Calculated properties

Calculations on a vertical AlOCl/W0.25Mo0.75Se2 heterostructure of monolayers with r²SCAN+rVV10 with HSE06 band edges yield a conduction band offset (top layer relative to the bottom layer) of 2.35 eV. Calculations on a vertical GeSe/HfNBr heterostructure of monolayers with r²SCAN+rVV10 with HSE06 band edges yield a conduction band offset (top layer relative to the bottom layer) of 0.884 eV. Calculations on a vertical PtTeS/ZrS2 heterostructure of monolayers with r²SCAN+rVV10 with HSE06 band edges yield a conduction band offset (top layer relative to the bottom layer) of -0.257 eV. Calculations on a vertical ZrSe3/MoS2 heterostructure of monolayers with r²SCAN+rVV10 with HSE06 band edges yield a conduction band offset (top layer relative to the bottom layer) of -0.461 eV.